Calculated properties

1. Co2La3Si2N3 in No. 139: r²SCAN magnetic moment per atom 0.00 μB per atom
2. Sn2InSm in No. 123: the free ion's multiplets theoretical free-ion effective moment per f ion at 300 K 1.6 μ_B
3. SbCH2Cl3 in No. 11: r²SCAN+D4 mass density 2.82 g/cm3, energy above the convex hull of competing phases 214 meV per atom
4. AuBiCs2F6 in No. 225: DD-r²SCANH with spin-orbit coupling calculated band gap 3.88 eV